Calculated properties

| Formula | Symmetry | Method | Result |
|---|---|---|---|
| SrLaPt2Ga2 | P-3m1, No. 164 | r2SCAN | imaginary part of the dielectric constant due to interband transitions at 0.5 eV 56; imaginary part of the dielectric constant due to interband transitions at 0.75 eV 52; imaginary part of the dielectric constant due to interband transitions at 1 eV 35; imaginary part of the dielectric constant due to interband transitions at 1.25 eV 21; imaginary part of the dielectric constant due to interband transitions at 1.5 eV 15; imaginary part of the dielectric constant due to interband transitions at 2 eV 7.0 |
| Zr2Sb | Pnma, No. 62 | r2SCAN | imaginary part of the dielectric constant due to interband transitions at 3 eV 14; imaginary part of the dielectric constant due to interband transitions at 5 eV 8.9 |
| Sr2Pd2Ga | C2/c, No. 15 | r2SCAN | imaginary part of the dielectric constant due to interband transitions at 0.5 eV 57; imaginary part of the dielectric constant due to interband transitions at 0.75 eV 47; imaginary part of the dielectric constant due to interband transitions at 1 eV 41; imaginary part of the dielectric constant due to interband transitions at 1.25 eV 31; imaginary part of the dielectric constant due to interband transitions at 1.5 eV 22; imaginary part of the dielectric constant due to interband transitions at 2 eV 13 |
| YbMn2Si2 | I4/mmm, No. 139 | r2SCAN | imaginary part of the dielectric constant due to interband transitions at 0.5 eV 42; imaginary part of the dielectric constant due to interband transitions at 0.75 eV 29; imaginary part of the dielectric constant due to interband transitions at 1 eV 11; imaginary part of the dielectric constant due to interband transitions at 1.25 eV 14; imaginary part of the dielectric constant due to interband transitions at 1.5 eV 13; imaginary part of the dielectric constant due to interband transitions at 2 eV 22 |
| Ta3W3Mo2 | Immm, No. 71 | r2SCAN | imaginary part of the dielectric constant due to interband transitions at 3 eV 20; imaginary part of the dielectric constant due to interband transitions at 5 eV 21 |
| HgSe | P42/mnm | r2SCAN+rVV10 | imaginary part of the dielectric constant due to interband transitions at 3 eV 6.8; imaginary part of the dielectric constant due to interband transitions at 5 eV 4.4 |
| Co2Ir3 | R-3m | r2SCAN | imaginary part of the dielectric constant due to interband transitions at 0.5 eV 163; imaginary part of the dielectric constant due to interband transitions at 0.75 eV 99; imaginary part of the dielectric constant due to interband transitions at 1 eV 84; imaginary part of the dielectric constant due to interband transitions at 1.25 eV 63; imaginary part of the dielectric constant due to interband transitions at 1.5 eV 52; imaginary part of the dielectric constant due to interband transitions at 2 eV 28 |
| Zn3Al13 | Amm2, No. 38 | r2SCAN | imaginary part of the dielectric constant due to interband transitions at 0.5 eV 116; imaginary part of the dielectric constant due to interband transitions at 0.75 eV 76; imaginary part of the dielectric constant due to interband transitions at 1 eV 32; imaginary part of the dielectric constant due to interband transitions at 1.25 eV 22; imaginary part of the dielectric constant due to interband transitions at 1.5 eV 19; imaginary part of the dielectric constant due to interband transitions at 2 eV 33 |